DFT results

NiV2S4 [C2/m]
functional: HISS
remark: doubtful: a missing or small moment may come from starting with too little spin, or none
calculated energy band gap: 0.00 eV

MnCoB2 [Pmc21]
functional: HSEsol
calculated energy band gap: 0.00 eV

TiNi [R-3m]
functional: MS0
calculated energy band gap: 0.00 eV
observed: TiNi (austenite, Pm-3m): band gap = 0 eV (metallic, no gap)

Ta5Rh [No. 65], uniaxial [100] strain of +2%
functional: hybrid DFT (HSE06)
calculated energy band gap: 0.00 eV

Y2Co2CAl2 [C2/m]
functional: DFT-PBEsol
calculated energy band gap: 0.00 eV

Cu3Au-type TiPt3, uniaxial [110] strain of -1%
functional: DFT (r2SCAN)
calculated energy band gap: 0.00 eV

NaLiMoO4 [No. 82]
functional: hybrid DFT (HSE06)
calculated energy band gap: 6.29 eV

ScAgV2O7 [No. 5]
functional: hybrid DFT (HSE06)
calculated energy band gap: 3.49 eV

Ti3TeSe [Cmcm]
functional: OFR2
calculated energy band gap: 0.00 eV

GaAl2As3 [No. 156]
functional: MGGAC
calculated energy band gap: 2.12 eV

O1-NiO2 [No. 164], uniaxially strained by +1.6% along [1-100], zero transverse strain
functional: PBEsol0
calculated energy band gap: 3.33 eV

Ta3Nb3W4Mo4 [Amm2], Amm2 order with 33% unlike pairs
functional: DFT (r2SCAN)
calculated energy band gap: 0.00 eV